## MgZn$_3$Se$_4$ in P$\bar{4}$3m, C in an interstitial position (C$_{i}$), ordered alloy, under the most favorable growth conditions for the defect, Δμ_C = 0 eV relative to the elemental phase
r²SCAN with HSE06 band edges results
remark: a lower state may be missing; not checked against measurements
formation energy with Fermi level at valence band top (charge +3): 3.93 eV
formation energy with Fermi level at valence band top (charge +2): 3.62 eV
formation energy with Fermi level at valence band top (charge +1): 4.11 eV
formation energy with Fermi level at valence band top (charge 0): 5.32 eV
formation energy with Fermi level at valence band top (charge -1): 7.36 eV
formation energy with Fermi level at valence band top (charge -2): 10.12 eV

## amorphous In-Ga-Zn oxide (In:Ga:Zn = 1:1:4), O atom (neighbours Zn at 1.94 Å (which has 4 O), Zn at 1.98 Å (4 O), Zn at 2.01 Å (4 O), Zn at 2.17 Å (5 O); 2.06 Å from the defect) at an O vacancy (charge +2; the missing O was bonded to 4 Zn; nearest metals Zn at 1.9 Å, Zn at 2.0 Å, Zn at 2.2 Å, Zn at 2.5 Å and Zn at 3.4 Å), 1 eV broadening, energy scale calibrated to ZnO's measured peak
r²SCAN with half a core hole results
remark: such values missed their lab check; a learned potential made the glass; includes a lasting rearrangement of the glass
onset of the O K-edge absorption (where the cross-section reaches 0.25 Mb): 531.13 eV
centroid of the O K-edge absorption (over 528 to 548 eV): 538.78 eV
peak energy of the O K-edge absorption (1st of 2 peaks): 535.4 eV
peak energy of the O K-edge absorption (2nd of 2 peaks): 543.4 eV